First-principles data

According to PET-OMat-S (machine-learned potential), Ni<sub>9</sub>ZnGa<sub>2</sub> [No. 123] has a volume of 11 Å³ per atom.